Nb4CN3 in P3m1, P3m1 order with 25% unlike pairs; PET-OMat-S (machine-learned potential); bulk modulus: 282 GPa